## non-crystalline InGaZnO4, O atom (neighbours Ga at 1.85 Å (which has 4 O), Ga at 1.86 Å (3 O), Zn at 1.98 Å (4 O); 2.42 Å from the defect) at an O vacancy (charge +1; the missing O was bonded to 2 Ga and 2 Zn; nearest metals Ga at 1.6 Å, Zn at 1.9 Å, Zn at 2.4 Å, Ga at 2.4 Å and Zn at 3.5 Å)
LAK on r²SCAN geometries results
remark: a learned potential made the glass; this form is never the stable one in HSE06
integrated s spin density within the atom's PAW sphere: 0.005 electrons
p-orbital spin population in the atom's PAW sphere: 0.055 electrons